First-principles data

Calculations on the (100) surface of Ta3NbV (C2/m) (13.2 Å film) with r2SCAN meta-GGA yield a surface energy of 2.77 J/m2.
Calculations on the BaIn₄Sb₂ (010) surface (C2/m, No. 12) (10.2 Å slab) with HSE06 hybrid DFT (remark: doubtful: it includes the strain energy of another functional's geometry) yield a surface energy of 0.33 J/m2.
With DFT-LDA, we obtain for the RbSrSb (100) surface (P4/nmm, No. 129) (11.2 Å slab) (remark: doubtful: it includes the strain energy of another functional's geometry) a surface energy of 0.38 J/m2.
Calculations on the WRh₃ (001) surface (Pmmn, No. 59) (4.7 Å slab) with r2SCAN+D3(BJ)+SOC (remark: doubtful: it includes the strain energy of another functional's geometry) yield a surface energy of 3.02 J/m2.
With MACE-MPA-0 (machine-learned potential), we obtain for the Pb₄SnSe₄Te (010) surface (Cm, No. 8) (4.3 Å slab) a surface energy of 0.16 J/m2.
With DFT (PBEsol), we obtain for the Mn₃Ga₂Al (100) surface (Cmmm, No. 65) (3.8 Å slab) a surface energy of 1.90 J/m2.
Calculations on the TiAgAl₂ (110) surface (P4mm, No. 99) (10.5 Å slab) with r2SCAN meta-GGA yield a surface energy of 1.32 J/m2.
With HISS, we obtain for the Mo₈Ru (110) surface (I4/mmm, No. 139) (6.6 Å slab) (remark: doubtful: it includes the strain energy of another functional's geometry) a surface energy of 3.69 J/m2.
Calculations on the Zr₃Cu₄Al₂ (100) surface (C2/m, No. 12) (8.7 Å slab) with r2SCAN meta-GGA yield a surface energy of 1.81 J/m2.
Calculations on the SrCaZnAs₂ (110) surface (Cmc2₁, No. 36) (8.2 Å slab) with DFT (PBEsol) yield a surface energy of 0.99 J/m2.
With r2SCAN+D3(BJ), we obtain for the (001) surface of BaPdGe (P213) (10.1 Å film) a surface energy of 1.10 J/m2.
Calculations on the (100) surface of RbLiZnO2 (I-4m2) (7.0 Å film) with HSE06 hybrid DFT yield a surface energy of 0.62 J/m2.
With DFT (PBEsol), we obtain for the RbNaZnS₂ (001) surface (C2/c, No. 15) (10.6 Å slab) a surface energy of 0.31 J/m2.
Calculations on the (010) surface of CaRhZn (Pnma) (13.1 Å film) with DFT-LDA (remark: doubtful: it includes the strain energy of another functional's geometry) yield a surface energy of 1.43 J/m2.
With TM, we obtain for the KCaBr₃ (112̄0) surface (R3̄, No. 148) (7.6 Å slab) (remark: doubtful: it includes the strain energy of another functional's geometry) a surface energy of 0.25 J/m2.
With DFT (PBEsol), we obtain for the (11-20) surface of Ti2SnO6 (P-31m) (10.0 Å film) a surface energy of 1.12 J/m2.